DFT (LDA) predicts that a slab cut parallel to the (100) plane of Fe3Ir (about 8 Å thick ({0001} on the underlying hexagonal axes)) (remark: doubtful) has a work function of 5.2 eV.
DFT (LDA) gives the (110) surface of Ba2Se3 [I41md] (12.8 Å film) an electron affinity of 3.8 eV.
DFT-r2SCAN gives a Sb-on-Cd substitution (Sb_Cd) in ordered Cd0.5Hg0.25Zn0.25Se [Amm2] (1 in 8) a substitution energy of 2.6 eV.
DFT-HSE06 gives ordered In0.5GaAl0.5O3 [C2/c] a computed band gap of 3.9 eV.
DFT-r2SCAN gives a neutral P-on-Pt antisite defect (P_Pt) (site 3 of 3) in Pt8In2P [P4/mmm] (33-atom cell) a density of states within about 0.4 eV of the Fermi level of 0.331 states/eV per atom.
DFT-PBEsol gives Hf2TiCN2 [P-3m1] a density of states within about 0.4 eV of the Fermi level of 0.326 states/eV per atom.
BLYP predicts that La4Ir3RhAu2 [Cm] (remark: doubtful: it includes the strain energy of another functional's geometry) has an energy of formation of -0.8 eV/atom.
MACE-MPA-0 (machine-learned potential) predicts that ordered LaZn3Si0.5Ge0.5 [Amm2] has a bulk modulus of 75 GPa.
BEEF-vdW predicts that a (010) film of LiFePb2O6 (about 8 Å thick (on the ordered crystal's own axes)) (remark: not the ground state) has a density of states within about 0.2 eV of the Fermi level of 0.214 states/eV per atom, a spin polarisation near the Fermi level of 13.33 % and a largest spin moment on one atom of 3.060 μB.
DFT-PBEsol gives the (010) CsI2Br surface [Pnma] (13.1 Å film) an ionization energy of 5.8 eV.
TM predicts that MgFe6P4 [P-6m2] (remark: doubtful: the average over energy may be far from the value at the Fermi level itself, and can even change the other way) has a density of states within about 0.4 eV of the Fermi level of 0.917 states/eV per atom.
DFT-HSE06 gives a neutral Mo-on-S antisite (site 3 of 5) in Mo3S5Se [P3m1] (36-atom cell) a computed widest gap near the Fermi level of 0.419 eV, a computed gap between filled and empty levels of 0.419 eV, a net spin moment of the cell of 2 μB and a largest spin moment on one atom of 2.161 μB.
DFT-r2SCAN predicts that Ba2As3P3 [Cm] has an energy of formation of -0.8 eV/atom.
DFT-PBEsol gives NiCu3 [I4/mmm] a density of states within about 0.4 eV of the Fermi level of 0.608 states/eV per atom.
DFT-PBEsol gives a slab cut parallel to the (010) plane of SrSn2Se3 (about 11 Å thick (on the ordered crystal's own axes), with Te for the outermost Se) a computed band gap of 0.6 eV.
HISS predicts that the (11-20) MgLuAlO4 surface [R3m] (6.7 Å film) has an electron affinity of 1.5 eV.
DFT (LDA) predicts that the (10-11) MgNi6Ge6 surface [P6/mmm] (7.6 Å film) has a work function of 4.7 eV.
DFT-PBEsol gives the (11-20) surface of Ti2GaC MAX phase [P63/mmc] (7.6 Å film) a surface energy of 2.6 J/m2.
DFT-HSE06 gives the (100) surface of InAl2N3 [Imm2] (9.6 Å film) a mean distance to the nearest neighbour of 1.887 Å, a distance between the film's outermost nuclei of 8.197 Å and a shortest distance between two atoms of 1.777 Å.
PET-OMAD-S+D3(BJ) (machine-learned potential) gives a neutral Cd interstitial (Cd_i) in ordered Mg0.25Cd0.5Hg0.25Te [I-42m] (40-atom cell, from the pure elements) a defect formation energy of 1.3 eV.
HSE12s predicts that a sheet of Zr2Sn3Se10 [C2/m] (1 layer) has a computed smallest direct gap of 1.668 eV.
DFT-PBEsol predicts that a Li-on-In substitution (Li_In) in TiAl3-type Pd3In [I4/mmm] (1 in 8) (remark: doubtful) has a substitution energy of 1.3 eV.
BLYP+D3 gives the (100) surface of HgZnSe2 [Pna21] (3.6 Å film) an ionization energy of 5.3 eV.
PET-OMAD-S+D3(BJ) (machine-learned potential) predicts that ordered Mg0.5Cd0.5Se0.25Te0.75 [Amm2] has a volume of 31 Å³/atom.